{"compound": "copper molybdate", "space_group": "Cmcm", "system": "+0.8% uniaxial strain along [100]", "method": "r2SCAN", "maximum site-projected spin moment [μB]": 0.689, "energy difference ΔE with respect to the unstrained lattice [meV atom⁻¹]": 0.430, "uniaxial tensile stress (negative in compression) [GPa]": 1.428}